r2SCAN predicts that a Zn atom (neighbours O at 1.77 and 1.80 Å; nearest metal Zn at 2.86 Å; 2.45 Å from the defect) at an O vacancy (charge +2; the missing O was bonded to 1 Ga and 2 Zn; nearest metals Ga at 1.8 Å, Zn at 2.1 Å, Zn at 2.5 Å, Zn at 3.2 Å and Zn at 3.6 Å) in gallium zinc oxide (amorphous, 1 Ga per 5 Zn) (remark: such values missed their lab check; a learned potential made the glass) has a ⁶⁷Zn C_Q of -61.0 MHz and an electric-field-gradient (EFG) asymmetry η of 0.17.